Calculated properties

HSE06 ΔSCF on r2SCAN+rVV10 geometries gives a C atom (bonded to 3 H and C; one of 2 alike) of intact adsorbed acetylacetone (enol) on monoclinic HfO₂ with a fluorinated (001) face carrying bridging fluorine at an areal density of 7.6 nm⁻² (surface coverage 0.95 nm⁻²) (remark: not checked against measurements; one of several forms of this termination; the surface is metastable, as it has a lower form) a core-level C 1s binding-energy shift (relative to C bonded to 3 H and C in gaseous Hacac, a mean over 2 such atoms) of 0.17 eV.